Computed values

compound	space group	system	method	remark	result
ZrTi7N4	Amm2	neutral N vacancy (site 1 of 3), 24-atom cell	PBE	-	DOS within ~0.4 eV of E_F 0.660 states/eV per atom
wulfenite (PbMoO4)	I41/a	(001) surface, 15.4 Å film	RPBE	-	conduction band minimum below the vacuum level 4.22 eV
Ni-Ag-In compound NiAgIn	P3m1, trigonal	(11-20) surface, film thickness 8.9 Å	LDA	-	calculated band-gap energy 0.00 eV
dimanganese antimonide (Mn2Sb)	P4/nmm, tetragonal	(1 0 0) surface, film thickness 3.9 Å	r2SCAN	not the ground state	work function φ 4.23 eV